Simulation summary

tungsten (W) (Im$\bar{3}$m), substitutional Zn on the W site at the 1/2⟨111⟩ 71° mixed dislocation, 1/2⟨111⟩(110) slip system, dislocation line along ⟨111⟩, one defect every 8.2 Å along the dislocation
functional: RPBE on PBEsol geometries
remark: the same calculation in r2SCAN missed its lab check
binding energy to the dislocation (positive if they attract): 0.82 eV

gas-phase dissociation Hf(NH2)3(NMe2)⁺ → Hf(NH2)3 + NMe2⁺ (rearranged)
functional: ωB97M-V//ωB97X-D3(BJ)
remark: not checked against measurements
dissociation energy at 0 K: 2.62 eV

gas-phase metathesis of SiH$_{3}$N(CH$_{3}$)$_{2}$ with In(CH$_{3}$)$_{3}$ yielding SiH$_{2}$(CH$_{3}$)(N(CH$_{3}$)$_{2}$) and InH(CH$_{3}$)$_{2}$
functional: ωB97M-V//ωB97X-D3(BJ)
remark: not checked against measurements
reaction enthalpy at 298 K: -28.8 kJ/mol
Gibbs energy of reaction at 100 °C and 1 bar: -22.9 kJ/mol
Gibbs energy of reaction at 200 °C and 1 bar: -21.6 kJ/mol
Gibbs energy of reaction at 300 °C and 1 bar: -20.3 kJ/mol
Gibbs energy of reaction at 400 °C and 1 bar: -19.1 kJ/mol

amorphous InGaZnO4 (cooled at 270 K/ps), O atom (bonded to 1 Ga and 3 Zn; 2.89 Å from the defect) at an O vacancy (charge +2; the missing O was bonded to 1 In, 1 Ga and 1 Zn; nearest metals Zn at 1.9 Å, In at 2.2 Å, Zn at 2.5 Å, Ga at 3.1 Å and Zn at 3.4 Å)
functional: r²SCAN
remark: not checked against measurements; a learned potential made the glass; includes a lasting rearrangement of the glass; without the cell's charged background, about 0.2 eV higher per unit of positive charge; with the core hole its sign may differ
initial-state O 1s binding-energy shift (relative to its element's mean in the defect-free film): -0.02 eV
initial-state O 1s binding-energy shift (relative to the same atom without the defect): 0.08 eV

α-cristobalite SiO2(101) with 4.9 single silanols per nm², band of the O-H stretch of weakly hydrogen-bonded OH bonded to Si (the lower in wavenumber of 2 such; 2 modes per cell) at the reacting site after the step O-SiMe3* + AlCl3 → O-AlCl2* + SiMe3Cl (earlier: SiMe3(NMe2) binds at O-H and loses NMe2 as HNMe2), 1.6 nm² cell
functional: r2SCAN+rVV10
remark: such values missed their lab check in r2SCAN+rVV10; the product may have lower forms
harmonic wavenumber of the band's lowest mode: 3666 cm-1
harmonic wavenumber of the band's highest mode: 3701 cm-1
harmonic wavenumber (as seen by a field normal to the surface): 3668 cm-1
harmonic wavenumber (as seen by a field parallel to the surface): 3686 cm-1

indium phosphide (InP) (F$\bar{4}$3m), P-site Te in the core of the 90° P-core Shockley partial, Burgers vector 1/6⟨112⟩, line along ⟨110⟩, glide plane (111), core structure: glide set, with the double-period reconstruction, one defect per 16.7 Å of line
functional: r²SCAN
distance from Te to its nearest atom (at the core, charge +1): 2.88 Å
Löwdin charge of Te (at the core, charge +1): 0.04 e
distance of its best site from the core's centre (charge +1): 3.4 Å
excess Voronoi volume of its best site in the clean core (charge +1): 5.4 %

dihafnium silicide (Hf$_{2}$Si) (I4/mcm), vacancy-oxygen pair (V$_{Hf}$–O$_{i}$)
functional: r2SCAN + defect scattering theory
remark: not checked against measurements
residual resistivity in the dilute limit (averaged over directions): 93.0 μΩ cm per at.%
residual resistivity in the dilute limit (along a): 121 μΩ cm per at.%
residual resistivity in the dilute limit (along c): 37.3 μΩ cm per at.%

ruthenium monosilicide (RuSi) (Pm$\bar{3}$m), argon interstitial (Ar$_{i}$), Ar replaces Si and the displaced Si goes off-lattice (lowest-energy site), 8 Ru/7 Si neighbours, vs. Ar gas
functional: RPBE on rescaled r2SCAN geometries
remark: not checked against measurements; the small cell strains the interstitial, raising its energy
solution energy (without zero-point energy): 13.03 eV
solution energy (with zero-point energy from r2SCAN): 13.09 eV

reaction CO* → C* + O* on Si-terminated tetragonal WSi2(112) precovered with 14.5 Si per nm², cell cross-section 1.24 nm^2
functional: rev-vdW-DF2
remark: this method missed its lab check on clean surfaces' barriers; the surface itself rearranges; the search may have missed a lower arrangement of the layer
activation barrier from the adsorbed reactant: 0.32 eV
energy of the transition state relative to the gas-phase reactant: -0.82 eV
energy of the transition state less that on the clean surface, both relative to the gas: -0.85 eV

baddeleyite-type hafnium oxide, nitrogen-lanthanum pair (N$_{O}$–La$_{Hf}$), charge -1, spin 1/2, on the O site with 4 Hf at a mean 2.20 Å, about C1 symmetry, nucleus: La with 6 O at 2.23 to 2.44 Å and 1 N at 2.42 Å, part of the defect, 2.42 Å from the atom with the most spin
functional: DD-PBE0 on HSE06 geometries
remark: this charge is never the stable one
net spin on the atom (in its Voronoi cell): 0.053 electrons

F-43m phase of ZnTe with Li-for-Zn substitution at 6.25% of the Zn positions (doping level 1.1×10²¹ cm⁻³), periodic dopant array, charge state q = 0, cell fixed to the undoped r2SCAN+rVV10 lattice, no SOC
functional: LAK on r2SCAN geometries
remark: not checked against measurements
Fermi level below the valence band edge: 0.236 eV
Fermi level below the conduction band edge: 2.446 eV

diffusion of the pair of substitutional Zn and a vacancy on Ru sites in bulk CsCl-type RuAl
functional: RPBE
remark: not checked against measurements
migration barrier: 2.17 eV

alpha-quartz germanium dioxide, nitrogen-nitrogen pair (N$_{O}$–N$_{O}$), charge +1, C1 symmetry, atom: one of the defect's two N, with 1 N and 2 Ge as neighbours
functional: r²SCAN
single-atom (Einstein) wavenumber (stiffest axis, with all other atoms held): 872 cm-1
single-atom (Einstein) wavenumber (middle axis, with all other atoms held): 693 cm-1
single-atom (Einstein) wavenumber (softest axis, with all other atoms held): 302 cm-1

single Mg adatom at an A step (with a square microfacet) of Rh(111)
functional: RPBE
remark: the same calculation in r2SCAN+rVV10 missed its lab check on barriers
hopping barrier on the upper terrace: 0.079 eV
hopping barrier along the step's foot: 0.293 eV
barrier for descending the step by a hop, from its upper edge: 0.398 eV
Ehrlich-Schwoebel barrier by a hop (descent saddle less terrace saddle): 0.396 eV
barrier for descending the step by exchange, from its upper edge: 0.796 eV
Ehrlich-Schwoebel barrier by exchange (descent saddle less terrace saddle): 0.794 eV

gaseous GeH2ISiH2I
functional: ωB97X-D3(BJ)
dipole moment: 0.61 D

amorphous In-Ga-Zn oxide (In:Ga:Zn = 2:3:1), O atom (bonded to 1 In and 2 Ga at 1.83 to 2.19 Å), defect-free, quenched sample 8
functional: HSE06 on r2SCAN geometries
remark: such values missed their lab check; a learned potential made the glass
quadrupole coupling C_Q of ¹⁷O: 5.43 MHz